Computed values

| formula | symmetry | system | method | remark | result |
|---|---|---|---|---|---|
| KPt2Al2 | I4/mmm, no. 139 | - | r2SCAN meta-GGA | - | computed E_gap 0.0 eV |
| CsGaCl4 | Cc | - | HSE06 hybrid DFT | - | computed minimum vertical gap between the valence and conduction bands 5.81 eV |
| CaCo2MnO6 | Cmcm, no. 63 | - | r²SCAN+U | the magnetic order is undecided | max. atomic moment 2.64 μB; net magnetization 0.31 T; energy advantage of parallel spin alignment over the best alternative arrangement 0.0 meV per magnetic atom |
| Li3TiCl6 | C2/m, no. 12 | - | r2SCAN meta-GGA | - | formation enthalpy -2.0 eV atom⁻¹ |
| Cs2RbAgF4 | I4/mmm | - | r2SCAN meta-GGA | - | magnetic moment per atom 0.0 μB per atom |
| Rb3YF6 | I4/m, no. 87 | - | G0W0 from r²SCAN | - | lowest direct E_g^QP (G0W0 from r2SCAN) 10.35 eV; G₀W₀/r²SCAN gap difference E_g(direct) − E_g(fundamental) 0.14 eV |
| Mn3Os | P1, no. 1 | - | r2SCAN meta-GGA | - | magnetic moment per atom 0.2 μB per atom |
| Ti3Fe9Si4 | Cmmm, no. 65 | - | r2SCAN meta-GGA | - | computed E_gap 0.0 eV |
| RbRuBrF5 | P-1, no. 2 | - | r²SCAN+rVV10 | - | theoretical density 4.09 g/cm³; decomposition energy (negative if stable) 43 meV per atom; atomisation energy per atom 3.78 eV atom⁻¹ |
| Cs2TlLuF6 | Fm-3m, no. 225 | - | r²SCAN+rVV10 | - | volume per atom 22 Å^3/atom |
| TlAlAs2O6 | P21, no. 4 | - | r²SCAN+rVV10 | - | G-modulus 17 GPa; modulus of elasticity in tension 42 GPa |
| FeRhSn | F-43m, no. 216 | - | DFT (PBE) | - | volume per atom 18 Å^3/atom |
| SrLaTaO5 | C2 | - | r²SCAN+rVV10 | - | theoretical density 7.43 g/cm³; decomposition energy (negative if stable) 8 meV per atom; atomisation energy per atom 7.11 eV atom⁻¹ |
| YO(OH) | Pmn21 | - | PBEsol, harmonic | - | lowest Γ-point optical phonon frequency (PBEsol, negative if imaginary) 72 cm-1; PBEsol wavenumber of the highest mode at q = 0 with no LO-TO correction 3571 cm-1; PBEsol-calculated frequency of the lowest-lying cell-doubling phonon (negative for an unstable mode) 50 cm-1; GGA-PBEsol frequency of the leading phonon instability (negative, 0 if absent) 0 cm-1; maximum lattice vibrational frequency at the PBEsol level 3574 cm-1; average phonon wavenumber in GGA-PBEsol 632 cm-1 |
| Ti2N2IF | C2/c, no. 15 | - | r²SCAN+rVV10 | - | G-modulus 25 GPa; modulus of elasticity in tension 64 GPa |
| SrLaNiO4 | Cmmm, no. 65 | species: O2, start: crystal | r²SCAN+U | - | reaction energy for O2 evolution 2.56 eV per molecule; mass of O2 liberated in step 1 per unit mass of starting material 1.6 % |